Computed values

Task: estimate the DFT (PBEsol) result for a europium substitutional on lanthanum in lanthanum yttrium lutetium oxide (La₂YLuO₆) [P2₁/c] (site fraction 1/8).
Answer: total spin magnetic moment of the cell 6 Bohr magnetons and highest spin magnetic moment among all atomic sites 6.067 Bohr magnetons

Q: What does vdW-DF3-opt2 give for the (010) surface of silver cadmium indium selenide (AgCdInSe₃) [Cm] (t_film = 10.7 Å) (remark: doubtful: it includes the strain energy of another functional's geometry)?
A: The specific surface energy is 0.4 J m-2.

Q: What does HSE06+D3(BJ) give for a bromine substitutional on selenium (site 2 of 4) in In₅Ga₃Se₄S₄ [P1] (site fraction 1/8)?
A: The computed largest spacing between adjacent energy levels near the Fermi level is 1.002 eV and the computed HOMO-LUMO gap is 0.000 eV.

Task: estimate the MACE-MPA-0 (machine-learned potential) result for the Ta-Co-Ni compound TaCo₂Ni [R3̄m] (remark: without LO-TO splitting).
Answer: ω_max(Γ) 271 cm⁻¹

Q: What does DFT (LDA) give for tantalum palladium sulfide (Ta₂PdS₆) [C2/m]?
A: The DOS near E_F (about ±0.4 eV) is 0.139 states/eV per atom.

Q: What does DFT (r2SCAN) give for LaAg3Zn2 [P63/mmc]?
A: The DOS near E_F (about ±0.4 eV) is 0.466 states/eV per atom.

Q: What does hybrid DFT (HSE06) give for S substituting for O (next to 1 Hf and 2 Sn) in HfSn2GeO8 [P-4m2] (1 in 16)?
A: The computed largest spacing between adjacent energy levels near the Fermi level is 2.704 eV and the computed HOMO-LUMO gap is 2.704 eV.

Q: What does r2SCAN+rVV10 give for B2NAs [C2]?
A: The computed energy band gap is 1.8 eV.

Q: What does DFT (LDA) give for the (100) surface of Ba3Pd4Zn4 [I-43m] (7.9 Å film)?
A: The computed energy band gap is 0.0 eV.

Q: What does HISS give for a tin substitutional on magnesium in ringwoodite (Mg₂SiO₄) (site fraction 1/16)?
A: The computed largest spacing between adjacent energy levels near the Fermi level is 3.621 eV and the computed HOMO-LUMO gap is 3.446 eV.
As measured, undoped Mg2SiO4 (forsterite, Pnma) has a band gap of 8.8 eV (298 K, approximate value).

Task: estimate the DFT (r2SCAN) result for the Hf-Pt-Pd compound HfPt₃Pd₄ [Immm].
Answer: unit-cell parameter a 3.941 Å, b 4.015 Å, cell parameter along the c axis 15.71 Å, volumetric mass density 15.88 g cm⁻³, nearest-neighbor distance averaged over all atoms 2.771 Å and shortest nearest-neighbor distance 2.763 Å

Q: What does DFT (PBEsol) give for LaCr2P2 [I4/mmm]?
A: The unit-cell parameter a is 3.749 Å and the cell parameter along the c axis is 11.64 Å.

Task: estimate the r2SCAN+SOC result for the (110) surface of HfSnS3Se [Imm2] (5.2 Å film).
Answer: ionization potential (IP) 6.1 eV

Task: estimate the DFT (PBEsol) result for a phosphorus substitutional on antimony in zirconium tantalum antimonide (Zr₅TaSb₂) [C2/c] (site fraction 1/8).
Answer: substitution energy E_sub -0.5 eV

Task: estimate the r2SCAN+rVV10 result for neutral antisite tellurium on the phosphorus sublattice in CoPTe [Pmn2₁] (24 atoms per supercell).
Answer: DOS near E_F (about ±0.4 eV) 0.343 states/eV per atom

Task: estimate the hybrid DFT (HSE06) result for Re substituting for Hf (12-fold site) in Hf5Te4 [I4/m] (1 in 15).
Answer: substitution energy E_sub 1.1 eV

Task: estimate the PBEsol+SOC result for rubidium neptunium copper sulfide (RbNpCuS₃) [Cmcm].
Answer: DOS near E_F (about ±0.4 eV) 0.852 states/eV per atom, highest spin magnetic moment among all atomic sites 2.782 Bohr magnetons and max. abs. orbital moment on a single atom 2.969 Bohr magnetons

Q: What does DFT (PBEsol) give for a zinc substitutional on molybdenum (site 1 of 2) in molybdenum nitride (MoN) [P31c] (site fraction 1/24)?
A: The DOS near E_F (about ±0.4 eV) is 0.416 states/eV per atom.

Q: What does DFT (r2SCAN) give for neutral antisite platinum on the yttrium sublattice in Y-Rh-Pt compound Y₂RhPt₅ [Pbam] (32 atoms per supercell)?
A: The DOS near E_F (about ±0.4 eV) is 0.795 states/eV per atom.

Task: estimate the r2SCANh result for the (010) surface of CdPbAsP [Cc] (t_film = 4.3 Å).
Answer: ionization potential (IP) 5.6 eV

Q: What does DFT (r2SCAN) give for the (101̄0) surface of La-In-Ga compound La₃In₂Ga [P3̄m1] (t_film = 4.7 Å)?
A: The specific surface energy is 0.9 J m-2.

Q: What does DFT (r2SCAN) give for Sn substituting for In in La4AuAg2In [R-3m] (1 in 4)?
A: The DOS near E_F (about ±0.4 eV) is 0.866 states/eV per atom.

Q: What does DFT (PBEsol) give for a silver substitutional on nickel (site 1 of 4) in Fe-Pt-Pd-Ni compound Fe₆PtPdNi₄ [P4mm] (25% Ag-doped)?
A: The DOS near E_F (about ±0.4 eV) is 0.826 states/eV per atom, the spin polarisation near the Fermi level is -50.61 %, the total spin magnetic moment of the cell is 18.93 Bohr magnetons and the highest spin magnetic moment among all atomic sites is 2.832 Bohr magnetons.

Q: What does vdW-DF2 give for a neutral aluminum vacancy (8-fold site) in iron aluminum silicide (Fe₂AlSi) [Pm3̄m] (32 atoms per supercell)?
A: The DOS near E_F (about ±0.4 eV) is 0.750 states/eV per atom, the spin polarisation near the Fermi level is -38.78 %, the total spin magnetic moment of the cell is 5.772 Bohr magnetons and the highest spin magnetic moment among all atomic sites is 0.715 Bohr magnetons.

Task: estimate the DFT (LDA) result for the (010) surface of PbSnSSe [Cm] (t_film = 6.3 Å) (remark: doubtful: it includes the strain energy of another functional's geometry).
Answer: specific surface energy 0.5 J m-2

Task: estimate the DFT (PBEsol) result for the (110) surface of Pt3Ni2Au [P4/mmm] (7.7 Å film).
Answer: magnetic moment per atom 0.4 Bohr magnetons per atom

Q: What does hybrid DFT (HSE06) give for the (100) surface of paramontroseite VO₂ (t_film = 13.9 Å)?
A: The computed energy band gap is 0.0 eV.
Measurements on bulk VO2 (phase not stated) find a band gap of 0.6 eV (approximate value).

Q: What does rev-vdW-DF2 give for a nickel substitutional on rhodium in Nb-Rh-Co compound Nb₂RhCo₂ [P4/mbm] (site fraction 1/6) (remark: doubtful: it includes the strain energy of another functional's geometry)?
A: The substitution energy E_sub is 0.7 eV.

Task: estimate the optPBE-vdW result for the (110) surface of Ca-La-Ni-Cu compound CaLaNiCu [Amm2] (t_film = 4.3 Å).
Answer: computed energy band gap 0.0 eV

Q: What does OFR2 give for magnesium nickel oxide (Mg₃NiO₄) [Cmmm]?
A: The mean atomic volume is 9 Å³ per atom.

Q: What does DFT (r2SCAN) give for a strontium substitutional on calcium in calcium nickel silicide (CaNi₃Si₂) [P6/mmm] (site fraction 1/6)?
A: The substitution energy E_sub is 0.7 eV.

Q: What does mBJ give for magnesium cadmium mercury selenide (Mg₄CdHgSe₆) [P1]?
A: The computed energy band gap is 2.6 eV.